DFT results

Hf at the Mg position (HfMg) in cubic magnesium oxide (space group #225) (charge +1, spin 1/2, about D4h symmetry, nucleus: Mg with 6 O at 2.08 to 2.14 Å, 3.02 Å from the atom with the most spin, mean of 4 alike) was studied in r²SCAN on HSE06 geometries, where its C$_{Q}$(²⁵Mg) equals 1.09 MHz and its site spin magnetisation (Voronoi-cell integration) equals 0.010 electrons.
Within r²SCAN on HSE06 geometries, the Mg-Ti pair (MgAl–TiAl) in wurtzite aluminum nitride (space group #186) (charge -1, spin 1/2, about Cs symmetry, nucleus: Mg with 4 N at 2.01 to 2.07 Å, part of the defect, 3.0 Å from the atom with the most spin) is found to have a C$_{Q}$(²⁵Mg) of 6.31 MHz and a site spin magnetisation (Voronoi-cell integration) of 0.003 electrons.
The Mg-Si pair (MgAl–SiAl) in theta-alumina (charge -1, spin 1/2, on the Al site with 4 O at a mean 1.77 Å and the Al site with 6 O at a mean 1.93 Å, about C1 symmetry, nucleus: Mg with 6 O at 2.00 to 2.13 Å, part of the defect, 3.36 Å from the atom with the most spin) was studied in DD-PBE0 on HSE06 geometries (remark: this charge is never the stable one), where its C$_{Q}$(²⁵Mg) equals -4.97 MHz and its site spin magnetisation (Voronoi-cell integration) equals 0.000 electrons.
The Mg-H pair (Mg$_{C}$–H$_{i}$) in cubic diamond (carbon) (charge +1, spin 1, about C3v symmetry, nucleus: Mg with 1 H at 1.58 Å and 10 C at 1.82 to 2.59 Å, part of the defect, 1.82 Å from the atom with the most spin) was studied in HSE, where its C$_{Q}$(²⁵Mg) equals 14.8 MHz, its nuclear quadrupole coupling asymmetry η equals 0.00, its site spin magnetisation (Voronoi-cell integration) equals 0.100 electrons, its net s-electron spin within the atom's projector augmented-wave sphere equals -0.012 electrons, its site-projected net spin of p character (PAW sphere) equals 0.072 electrons and its d-orbital spin population in the atom's PAW sphere equals 0.041 electrons.
C on Si's site next to Mg on Si's site in 4H-SiC (space group P63mc) (4H polytype, charge 0, spin 1, on the hexagonal site of Si and the quasi-cubic site of Si, about C1 symmetry, nucleus: Mg with 4 C at 2.09 to 2.21 Å, part of the defect, 3.12 Å from the atom with the most spin) was studied in PBEsol on HSE06 geometries (remark: the ground state is unsure), where its C$_{Q}$(²⁵Mg) equals -7.90 MHz and its site spin magnetisation (Voronoi-cell integration) equals 0.048 electrons.
Mg on Ga's site next to Mg on Ga's site in beta-Ga2O3 (space group C2/m) (charge 0, spin 1, on the Ga site with 4 O at a mean 1.84 Å and the Ga site with 6 O at a mean 2.00 Å, about C1 symmetry, nucleus: Mg with 4 O at 1.87 to 1.99 Å, part of the defect, 1.97 Å from the atom with the most spin) was studied in DD-PBE0 on HSE06 geometries, where its C$_{Q}$(²⁵Mg) equals -17.0 MHz and its site spin magnetisation (Voronoi-cell integration) equals -0.007 electrons.